Calculated properties

When a neutral Pb vacancy in BaPbCl4 (space group P4/mmm) (24-atom supercell) is calculated with BLYP, the net spin magnetic moment per cell is 1.936 Bohr magnetons and the largest single-site spin moment (m_max) is 0.182 Bohr magnetons.